Calculated properties

β-Si3N4(0001) with 6.0 NH2 and 6.0 NH per nm², surface N atom (bonded to H and Si, and to Si of the adsorbate; donating an H bond to N; level with the adsorbate-free surface's top heavy atom) beside the adsorbed product of the step N-SiH2I* + NH3 → N-SiH2(NH2)* + HI (earlier: SiH2I2 binds at N-H and loses I as HI), coverage 0.67 per nm²; r2SCAN on r2SCAN+rVV10 geometries (remark: the product may have lower forms); initial-state Bader charge of N (no core hole): -2.03 e; final-state Bader charge of N, including the core-hole charge: -1.60 e